First-principles data

When the (10-12) surface of Bi<sub>4</sub>In<sub>2</sub>S<sub>9</sub> (P-3c1, #165) is calculated with r2SCAN+rVV10, the surface energy is 0.48 J/m2. We ran DD-r2SCANH with spin-orbit coupling on Ce<sub>2</sub>ThO<sub>6</sub> (Immm, #71) and found that its excess of the least direct gap over the band gap by DD-r2SCANH is 0.08 eV. We ran Boltzmann equation in r2SCAN+rVV10 on LiBaSb (P6<sub>3</sub>/mmc, #194) and found that its share of the lattice thermal conductivity that is tunnelling between modes at 300 K by the Boltzmann equation in r2SCAN is 1.28 %, its ratio of the best direction's lattice thermal conductivity to the worst's at 300 K by the Boltzmann equation in r2SCAN is 1.11, its lattice thermal conductivity in its worst direction at 300 K by the Boltzmann equation in r2SCAN is 3.49 W/(m K), its mean width of the phonons, as a share of their frequency, at 300 K by the Boltzmann equation in r2SCAN is 0.79 % and its mean lattice thermal conductivity in r2SCAN with dispersion forces at 300 K is 3.76 W/(m K). We ran DFT (r2SCAN) on the (100) surface of SmYCo<sub>4</sub> (F-43m, #216) and found that its work function is 3.09 eV. When NiHfF<sub>6</sub> (R-3, #148) is calculated with DFT (r2SCAN), the net magnetic moment is 0.00 μB/atom. When MgHgTe2 (I-42d) (carriers: holes) is calculated with PBEsol, with HSE06's band energies, the hole mobility from full matrix elements, along the best axis is 57 cm²/(V s), the hole mobility in the basal plane, where the crystal is tetragonal, trigonal or hexagonal is 57 cm²/(V s), the hole mobility along c, where the crystal is tetragonal, trigonal or hexagonal is 57 cm²/(V s), the weighted hole mobility, the mobility times the density-of-states mass to the power 3/2 is 47 cm²/(V s), the momentum relaxation time of holes is 22 fs and the size of the Seebeck coefficient with 10¹⁸ holes per cm³, by that model is 470 μV/K. When SrHgSn (P6<sub>3</sub>/mmc, #194) is calculated with r2SCAN+rVV10, the shear modulus is 26 GPa and the Young's modulus is 64 GPa. We ran Kwant, on bands from HSE06 with spin-orbit coupling on Sr<sub>2</sub>SbH (P4/mmm, #123) (donors: 5, acceptors: 5, bias: 0.3, permittivity: 16.5) (remark: or more, for an indirect gap, without phonons, with a chosen permittivity of 16.5) and found that its tunnelling resistance at zero bias is 5 log₁₀ of Ω cm². When the (10-13) surface of Zn2Ti3O8 (P63mc) is calculated with DFT (r2SCAN), the surface energy is 1.00 J/m2. We ran r2SCAN+rVV10 on the (021) surface of LaCu<sub>2</sub>Sb<sub>2</sub> (Cmcm, #63) and found that its surface energy is 1.05 J/m2. We ran DFT (r2SCAN) on ZrTiN (I4<sub>1</sub>md, #109) and found that its formation energy is -1.33 eV/atom. When AlB2-type NbB<sub>2</sub> is calculated with DFT (r2SCAN), the bulk modulus is 297 GPa. We ran r2SCAN+U with independent particles and r2SCAN+U's gap, at long wavelengths on Cu2VO3(AsO4) (Cc) and found that its long-wave birefringence by independent particles is 0.235 and its long-wave refractive index by independent particles is 2.10. We ran DFT (r2SCAN) on the (102) surface of LiGdO<sub>2</sub> (Pnma, #62) (remark: may be polar) and found that its surface energy is 1.18 J/m2. We ran DFT (r2SCAN) on Ru<sub>3</sub>Ge<sub>7</sub> (Im-3m, #229) and found that its shear modulus is 31 GPa and its Young's modulus is 86 GPa. When CuAl<sub>2</sub>Se<sub>4</sub> (I-4, #82) (spin-orbit: if heavy) is calculated with isotropic Eliashberg theory in r2SCAN, the superconducting temperature by isotropic Eliashberg theory in r2SCAN, with any correction for spin-orbit coupling is 1.1 K.